Calculated properties

La,F-codoped polar orthorhombic HfO<sub>2</sub> (Pca2₁) with La on 6.25% of cation sites and F on 3.12% of anion sites, zero external stress, one Hf<sub>30</sub>La<sub>2</sub>O<sub>62</sub>F<sub>2</sub> SQS supercell, one domain, index 1 for the long axis and 3 for the polar axis, pointing along P relative to fluorite / r²SCAN+rVV10 (remark: not checked against measurements) / piezoelectric charge constant d33: -2.4 pm/V / piezoelectric charge constant d31: -3.4 pm/V / piezoelectric charge constant d32: -1.2 pm/V / piezoelectric charge constant d15: -3.0 pm/V / piezoelectric charge constant d24: 7.5 pm/V / thin-film piezoelectric coefficient d33,f along c, substrate-clamped: -3.81 pm/V
scission of surface-bound IrO(CH<sub>2</sub>CHCHCH<sub>2</sub>) into surface-bound IrO and CH<sub>2</sub>CHCHCH<sub>2</sub> on Ir(211) / rev-vdW-DF2 (remark: this method puts whole depositions too far uphill) / reaction energy with each species adsorbed separately: -0.78 eV
freestanding (110)-oriented rutile GeO<sub>2</sub> (P42/mnm) film 4 cation layers thick, ε<sub>xx</sub> = ε<sub>yy</sub> = -2%, clean slab / one-shot HSE06 on r²SCAN+rVV10 orbitals and geometries (remark: not checked against measurements; the k-mesh can miss a band edge) / ionisation potential averaged over the two faces: 9.28 eV / mean of the top- and bottom-surface EAs: 5.47 eV / theoretical E<sub>gap</sub> (counting any surface states): 3.81 eV
H<sub>2</sub> on the fully Si–OH terminated 4H-SiC(0001) surface, not dissociated, surface concentration 1.02E14 cm-2 / r²SCAN+rVV10 in VASP (remark: not checked against measurements; an idealized termination) / adsorption energy, defined as E(adsorbate/surface) − E(surface) − E(free adsorbate): -0.05 eV